Computed values

r2SCAN shifted to the HSE06 gap with spin–orbit coupling predicts that BiAuO2 (P63/mmc) has a refractive index extrapolated to infinite wavelength of 2.54, an electronic dielectric constant of 6.47, a real part of the complex refractive index at 589 nm of 2.81, a long-wavelength Δn of 0.176, a double refraction for 589 nm light of 0.273 and a direct absorption onset at α = 1 μm⁻¹ of 2.25 eV.
r2SCAN+rVV10 predicts that Cs2MnNbSe4 (Fddd) has an occupied Se 4p band centre relative to the VBM of -3.19 eV.